Simulation summary

PBEsol predicts that orthorhombic Ti$_3$ZrO$_8$ (space group Immm) (-1% isotropic strain within the (001) plane) has a m$_e$* of 0.93 m0.
r2SCAN gives monoclinic Si$_5$GeN$_8$ (space group Cc) (+2.25% [001]/[010] shear strain) a m$_e$* of 0.48 m0.